Relaxed structures from a DFT study of these cases:
- a Ga dangling bond (backed by three N) with added F near the interface of HfO2 on GaN(0001)
- a Ga dangling bond (backed by three N) near the interface of HfO2 on GaN(0001)

They can include metastable forms and reference structures, such as a clean host or a free molecule. Learned potentials proposed many of the starting structures, and made any amorphous part.

A periodic cell (FGa75H4Hf36N75O73, charge -1), relaxed in HSE06:
264
Lattice="11.4785 0 0 -0.4415 11.47 0 0.3635 -0.1144 23.3649" pbc="T T T"
N 8.949 2.591 0.034
N 5.761 3.369 0.026
N 6.728 0.42 0.084
N 0.6 1.566 0.131
N 2.564 3.973 0.109
N 10.98 4.72 0.112
N 4.898 6.383 0.114
N 1.843 7.019 0.149
N 10.262 7.892 0.072
N 1.007 10.246 0.112
N 8.013 5.636 0.229
N 7.009 8.634 0.205
N 4.174 9.339 0.221
N 9.339 10.93 0.328
N 3.674 0.97 0.356
Ga 7.535 3.782 0.742
Ga 4.372 4.564 0.717
Ga 0.564 8.427 0.708
Ga 8.828 9.082 0.731
Ga 8.492 0.848 0.792
Ga 10.747 2.89 0.778
Ga 1.255 5.254 0.808
Ga 9.841 6.121 0.793
Ga 2.805 10.59 0.772
Ga 5.396 1.622 0.866
Ga 2.255 2.193 0.894
Ga 6.647 6.851 0.948
Ga 3.562 7.6 0.904
Ga 5.85 10.076 0.853
Ga -0.325 11.381 0.984
N 10.737 2.943 2.705
N 7.506 3.791 2.667
N 4.435 4.575 2.712
N 9.8 6.172 2.704
N 0.534 8.396 2.707
N 8.884 9.149 2.725
N 8.474 0.756 2.751
N 5.379 1.526 2.796
N 2.291 2.248 2.826
N 1.364 5.314 2.762
N 6.667 6.858 2.846
N 3.584 7.616 2.825
N 5.833 9.973 2.802
N 2.74 10.661 2.762
N -0.36 11.397 2.879
Ga 6.723 0.273 3.433
Ga 3.621 0.971 3.409
Ga 0.522 1.734 3.447
Ga 8.914 2.547 3.405
Ga 5.791 3.329 3.374
Ga 2.696 4.056 3.405
Ga 11.072 4.793 3.409
Ga 8.04 5.571 3.425
Ga 4.899 6.329 3.433
Ga 1.8 7.095 3.406
Ga 10.234 7.906 3.365
Ga 7.139 8.66 3.418
Ga 4.067 9.413 3.409
Ga 0.994 10.132 3.429
Ga 9.315 10.918 3.417
F 9.337 4.297 4.178
N 5.823 3.306 5.34
N 10.225 7.873 5.348
N 6.698 0.225 5.377
N 3.612 0.987 5.363
N 0.51 1.754 5.396
N 8.889 2.418 5.447
N 2.739 4.059 5.368
N 11.199 4.835 5.446
N 7.95 5.657 5.447
N 4.902 6.36 5.383
N 1.83 7.119 5.372
N 7.128 8.66 5.378
N 4.05 9.405 5.368
N 0.961 10.153 5.386
N 9.336 10.898 5.374
Ga 8.461 0.683 6.049
Ga 5.387 1.515 5.967
Ga 2.283 2.269 5.977
Ga 10.66 3.043 6.023
Ga 7.604 3.802 5.987
Ga 4.503 4.568 5.989
Ga 1.433 5.339 6.042
Ga 9.787 6.082 6.001
Ga 6.656 6.897 6.041
Ga 3.584 7.633 6.003
Ga 0.496 8.371 6.015
Ga 8.901 9.126 6.02
Ga 5.807 9.922 6.005
Ga 2.727 10.674 5.997
Ga 11.097 11.433 5.993
N 5.392 1.493 7.914
N 2.288 2.267 7.93
N 4.503 4.569 7.94
N 2.723 10.674 7.949
N 11.541 -0.022 7.954
N 8.468 0.695 8.005
N 10.68 3.039 8.018
N 7.594 3.794 7.958
N 1.41 5.335 8.014
N 9.785 6.097 7.984
N 6.668 6.885 8.006
N 3.584 7.627 7.972
N 0.492 8.378 7.982
N 8.898 9.144 7.987
N 5.805 9.91 7.961
Ga 3.627 0.999 8.533
Ga 5.82 3.272 8.534
Ga 6.69 0.21 8.598
Ga 0.539 1.746 8.59
Ga 8.899 2.493 8.572
Ga 2.746 4.041 8.554
Ga 11.107 4.842 8.628
Ga 8.007 5.594 8.575
Ga 4.905 6.354 8.607
Ga 1.827 7.124 8.62
Ga 10.201 7.871 8.646
Ga 7.13 8.665 8.647
Ga 4.049 9.407 8.6
Ga 0.946 10.178 8.561
Ga 9.363 10.912 8.648
N 6.7 0.198 10.545
N 3.649 1.004 10.461
N 5.82 3.251 10.465
N 2.773 4.03 10.493
N 7.983 5.585 10.537
N 0.942 10.194 10.5
N 0.573 1.759 10.571
N 8.897 2.477 10.557
N 4.88 6.351 10.575
N 1.803 7.118 10.607
N 10.193 7.877 10.61
N 7.12 8.679 10.603
N 4.035 9.414 10.559
N 9.386 10.927 10.615
N 11.112 4.852 10.653
Ga 7.557 3.781 11.047
Ga 2.375 2.261 11.124
Ga 10.678 3.024 11.063
Ga 4.532 4.523 11.124
Ga 1.474 5.275 11.132
Ga 6.673 6.89 11.144
Ga 0.471 8.448 11.124
Ga 2.711 10.716 11.083
Ga 8.447 0.664 11.164
Ga 5.399 1.49 11.164
Ga 3.57 7.654 11.198
Ga 11.587 -0.024 11.253
Ga 9.708 6.115 11.295
Ga 8.886 9.154 11.35
Ga 5.775 9.938 11.277
O 10.6 2.786 12.917
O 7.52 3.678 12.921
O 2.07 5.269 12.948
H 8.867 9.243 12.906
O 2.509 11.022 12.869
O 5.363 1.277 12.966
O 2.509 2.381 13.02
O 4.806 4.222 12.952
O 6.414 6.891 12.99
O 0.638 8.629 12.998
O 0.34 0.08 13.125
O 8.309 0.606 13.094
O 9.269 6.236 13.073
O 3.4 7.868 13.085
O 5.647 9.922 13.139
Hf 8.82 2.466 13.895
Hf 1.546 7.048 13.89
Hf 0.701 1.932 13.977
Hf 6.443 5.096 14.085
Hf 3.917 0.83 14.169
Hf 5.15 8.036 14.188
Hf 3.351 4.346 14.343
Hf 1.233 10.202 14.339
O 4.712 6.035 14.615
Hf 6.884 11.085 14.625
O 11.449 5.992 14.686
O 8.992 4.095 15.048
Hf 9.44 6.186 15.008
O 6.823 9.006 14.986
O 1.872 0.808 15.15
O 1.491 3.419 15.184
O 3.083 10.466 15.178
O 10.465 1.833 15.354
O 2.425 5.918 15.421
O 5.573 0.391 15.546
O 7.749 1.71 15.504
O 3.975 2.53 15.46
O 1.462 8.284 15.476
O 7.444 6.289 15.563
O 6.025 4.09 15.774
O 11.329 10.157 15.797
O 8.547 10.735 15.868
O 4.293 8.388 16.11
O 9.693 7.941 16.227
Hf 0.707 4.948 16.322
Hf 10.731 0.184 16.67
Hf 6.019 2.228 16.698
Hf 7.847 8.87 16.666
Hf 9.382 3.143 16.895
O 9.998 5.263 16.856
Hf 4.201 10.397 16.861
Hf 2.987 7.13 17.002
Hf 2.528 2.218 17.054
O 6.24 10.171 17.141
Hf 0.005 8.586 17.181
O 2.445 4.352 17.349
O 4.659 5.865 17.309
Hf 6.681 5.465 17.416
O 0.745 6.594 17.495
O 0.855 1.195 17.551
O 7.548 3.459 17.572
O 11.396 3.583 17.578
O 3.558 0.523 17.715
O 6.908 7.51 17.892
O 2.062 8.898 17.87
O 9.809 1.441 18.026
O 4.431 2.829 18.105
O 10.63 10.207 18.181
O 6.127 0.919 18.338
O 8.2 9.581 18.672
Hf 3.834 4.737 18.802
O 8.422 5.824 18.809
Hf 10.387 5.649 18.855
O 4.429 9.85 18.851
O 3.079 6.721 19.064
O 10.491 7.673 19.095
Hf 11.532 2.268 19.187
O 5.87 4.856 19.244
Hf 6.387 10.575 19.171
O 2.116 2.752 19.312
Hf 4.355 1.151 19.622
O 10.089 3.744 19.62
Hf 7.89 7.599 19.72
Hf 2.865 8.919 19.724
Hf 9.658 10.487 19.945
O 11.422 0.566 20.299
O 8.374 0.175 20.429
O 6.436 8.923 20.446
O 2.365 10.698 20.387
O 5.738 0.071 20.74
O 5.575 2.506 20.671
O 1.381 5.122 20.768
O 1.373 7.891 20.86
O 3.913 4.697 20.954
O 10.077 5.919 21.042
O 9.053 8.74 20.971
O 4.012 7.915 21.128
Hf 6.158 4.407 21.163
O 6.886 6.464 21.174
O 11.168 9.877 21.241
O 2.974 1.494 21.299
O 11.667 2.854 21.273
O 7.94 3.429 21.253
Hf 10.858 7.844 21.293
Hf 2.132 3.342 21.442
Hf 7.117 1.356 21.505
Hf 2.654 6.435 21.453
Hf 1.454 -0.052 21.622
Hf 10.001 3.939 21.668
Hf 5.783 8.026 22.084
H 8.257 5.777 22.611
H 3.987 0.959 22.705
H 9.807 10.815 22.684

A periodic cell (Ga75H4Hf36N75O73), relaxed in r2SCAN:
263
Lattice="11.4785 0 0 -0.4415 11.47 0 0.3635 -0.1144 23.3649" pbc="T T T"
N 10.3 7.971 0.018
N 6.734 0.469 0.054
N 8.962 2.7 0.103
N 5.786 3.458 0.104
N 1.03 10.333 0.061
N 0.628 1.738 0.15
N 2.642 4.028 0.182
N 8.03 5.668 0.192
N 4.919 6.448 0.155
N 1.938 7.167 0.152
N 7.047 8.678 0.184
N 4.207 9.418 0.181
N 3.68 1.058 0.316
N 9.367 11.028 0.267
Ga 0.599 8.504 0.681
Ga 8.86 9.17 0.686
Ga 2.836 10.666 0.736
Ga 8.493 0.917 0.772
Ga 7.547 3.849 0.819
Ga 4.412 4.638 0.796
N 11.086 4.845 0.783
Ga 1.453 5.408 0.819
Ga 9.795 6.27 0.753
Ga 5.879 10.12 0.833
Ga 0.151 0.016 0.929
Ga 5.412 1.694 0.854
Ga 10.731 2.965 0.878
Ga 3.619 7.707 0.934
Ga 2.295 2.281 0.958
Ga 6.675 6.909 0.961
N 8.429 0.764 2.719
N 9.685 6.373 2.694
N 0.554 8.441 2.687
N 8.891 9.241 2.685
N 2.767 10.726 2.735
N 5.401 1.588 2.788
N 7.601 3.871 2.772
N 4.463 4.621 2.775
N 1.564 5.501 2.756
N 3.656 7.709 2.847
N 5.849 10.002 2.781
N -0.337 11.392 2.822
N 2.291 2.307 2.87
N 10.615 2.712 2.893
Ga 11.167 5.194 2.86
N 6.702 6.887 2.858
Ga 6.707 0.287 3.426
Ga 3.643 1.028 3.422
Ga 5.811 3.384 3.418
Ga 1.885 7.229 3.446
Ga 10.239 8.048 3.389
Ga 7.167 8.705 3.402
Ga 4.098 9.487 3.423
Ga 1.024 10.169 3.409
Ga 9.324 10.983 3.392
Ga 0.583 1.66 3.512
Ga 8.813 2.508 3.463
Ga 2.686 4.124 3.468
Ga 8.09 5.635 3.465
Ga 4.928 6.383 3.457
N 10.831 3.811 3.974
N 6.701 0.235 5.368
N 3.626 1.017 5.367
N 0.541 1.7 5.431
N 8.836 2.481 5.406
N 5.801 3.341 5.367
N 2.649 4.113 5.411
N 8.112 5.604 5.406
N 4.951 6.375 5.399
N 1.838 7.141 5.392
N 10.252 7.911 5.351
N 7.156 8.659 5.362
N 4.063 9.426 5.375
N 0.983 10.174 5.368
N 9.341 10.93 5.353
Ga 10.677 3.092 5.798
Ga 8.462 0.714 6.032
Ga 5.395 1.53 5.977
Ga 2.282 2.29 5.996
Ga 7.591 3.824 6.006
Ga 4.452 4.603 6.004
Ga 1.21 5.364 6.009
Ga 9.966 6.052 6.005
Ga 6.74 6.875 6.017
Ga 3.608 7.639 6.021
Ga 0.521 8.407 6.025
Ga 8.913 9.15 6.025
Ga 5.826 9.921 6.009
Ga 2.741 10.698 6.002
Ga 11.104 11.419 6.017
N 5.4 1.495 7.916
N 2.295 2.272 7.938
N 10.685 3.072 7.909
N 4.497 4.579 7.944
N 2.73 10.678 7.949
N 11.54 -0.025 7.966
N 8.477 0.711 7.98
N 7.592 3.806 7.954
N 1.388 5.343 8.003
N 9.793 6.113 7.993
N 6.693 6.879 7.978
N 3.595 7.63 7.98
N 0.499 8.389 7.985
N 8.902 9.155 7.986
N 5.819 9.909 7.96
Ga 3.63 1.003 8.532
Ga 0.524 1.769 8.547
Ga 8.922 2.511 8.531
Ga 5.816 3.28 8.527
Ga 2.733 4.058 8.539
Ga 6.703 0.214 8.591
Ga 11.101 4.84 8.627
Ga 8.024 5.599 8.576
Ga 4.923 6.356 8.601
Ga 1.829 7.122 8.61
Ga 10.207 7.883 8.65
Ga 7.14 8.659 8.649
Ga 4.059 9.41 8.6
Ga 0.952 10.184 8.567
Ga 9.36 10.921 8.651
N 6.707 0.186 10.537
N 3.652 0.991 10.455
N 8.904 2.468 10.527
N 5.818 3.246 10.453
N 2.775 4.023 10.483
N 7.983 5.573 10.53
N 0.94 10.18 10.5
N 0.562 1.753 10.552
N 4.888 6.344 10.573
N 1.804 7.105 10.604
N 10.187 7.871 10.616
N 7.122 8.663 10.61
N 4.04 9.402 10.559
N 9.378 10.917 10.617
N 11.108 4.842 10.658
Ga 7.559 3.766 11.026
Ga 5.405 1.484 11.138
Ga 2.372 2.251 11.099
Ga 10.672 3.016 11.059
Ga 4.534 4.515 11.122
Ga 1.474 5.26 11.124
Ga 0.47 8.432 11.118
Ga 2.712 10.701 11.062
Ga 11.583 -0.037 11.232
Ga 8.447 0.66 11.164
Ga 6.678 6.871 11.154
Ga 3.571 7.642 11.194
Ga 9.703 6.103 11.287
Ga 5.777 9.928 11.283
Ga 8.883 9.145 11.365
O 2.489 10.983 12.848
O 5.388 1.252 12.94
O 10.58 2.772 12.921
O 7.502 3.621 12.897
O 2.087 5.227 12.941
H 8.857 9.237 12.918
O 2.513 2.319 12.998
O 4.82 4.189 12.95
O 6.408 6.831 13.001
O 0.62 8.589 12.996
O 0.328 0.028 13.118
O 8.299 0.576 13.109
O 9.214 6.208 13.058
O 3.388 7.829 13.087
O 5.636 9.899 13.147
Hf 0.69 1.882 13.927
Hf 8.805 2.435 13.892
Hf 1.523 6.993 13.877
Hf 3.946 0.762 14.108
Hf 6.464 5.039 14.101
Hf 5.132 7.97 14.185
Hf 3.361 4.308 14.336
Hf 1.223 10.141 14.321
O 11.411 5.929 14.643
O 4.709 5.98 14.632
Hf 6.898 11.01 14.637
O 8.849 4.082 15.039
Hf 9.398 6.168 14.99
O 6.83 8.94 14.959
O 1.461 3.368 15.114
O 3.085 10.388 15.131
O 1.874 0.784 15.167
O 10.458 1.812 15.355
O 4.016 2.457 15.401
O 2.397 5.862 15.417
O 5.578 0.329 15.521
O 1.43 8.234 15.464
O 7.749 1.686 15.56
O 7.402 6.302 15.618
O 5.98 4.051 15.8
O -0.127 10.149 15.807
O 8.573 10.67 15.877
O 4.278 8.294 16.116
O 9.695 7.907 16.211
Hf 0.661 4.864 16.275
Hf 10.702 0.159 16.668
Hf 6.005 2.156 16.688
Hf 7.815 8.74 16.655
O 9.935 5.238 16.791
Hf 4.202 10.304 16.808
Hf 2.532 2.068 16.881
Hf 9.29 3.081 16.9
Hf 2.95 7.037 17.014
O 6.261 10.134 17.085
Hf 0.009 8.543 17.158
O 2.399 4.15 17.251
O 4.538 5.759 17.345
Hf 6.565 5.416 17.444
O 0.739 6.511 17.446
O 7.473 3.408 17.606
O 11.274 3.608 17.614
O 3.529 0.371 17.66
O 0.87 1.258 17.651
O 6.812 7.471 17.939
O 2.061 8.822 17.861
O 9.771 1.395 18.016
O 4.233 2.651 18.186
O 10.669 10.182 18.18
O 6.12 0.882 18.348
O 8.226 9.506 18.632
Hf 3.643 4.567 18.846
Hf 10.31 5.574 18.764
O 8.352 5.773 18.759
O 4.458 9.777 18.809
O 2.949 6.571 19.127
O 10.516 7.583 19.055
Hf 6.415 10.504 19.114
Hf 11.5 2.345 19.243
O 5.735 4.708 19.25
Hf 4.309 0.962 19.611
O 1.811 3.368 19.572
O 9.91 3.687 19.577
Hf 7.886 7.537 19.739
Hf 2.881 8.873 19.698
Hf 9.675 10.456 19.913
O 11.4 0.595 20.322
O 2.448 10.702 20.328
O 8.364 0.116 20.386
O 6.484 8.9 20.443
O 5.723 -0.065 20.717
O 5.431 2.385 20.773
O 1.412 7.912 20.844
O 9.095 8.7 20.939
O 3.799 4.671 21.004
O 9.966 5.885 21.02
O 2.782 1.54 21.097
O 4.058 7.941 21.089
O 11.231 9.825 21.125
O 7.805 3.303 21.205
Hf 5.987 4.32 21.168
O 6.833 6.395 21.156
Hf 10.902 7.774 21.229
Hf 7.059 1.246 21.447
O 11.419 2.916 21.381
Hf 1.475 -0.091 21.537
O 1.162 5.255 21.508
Hf 2.688 6.441 21.485
Hf 1.914 3.365 21.645
Hf 9.721 3.917 21.58
Hf 5.794 8.034 22.079
H 8.175 5.804 22.587
H 9.801 10.948 22.617
H 3.995 1.072 22.668
